compound; symmetry; case; method; theoretical minimum vertical band gap [eV]
MgHgSe2; I-42d; (110) surface, 8.5 Å film; HSE12; 2.638